AuBa₂N [R3m] by r²SCAN+D4 => m_e* 0.45 mₑ
ordered Cs₀.₈K₀.₂Au [P4/mmm] by TASK => m_e* 0.33 mₑ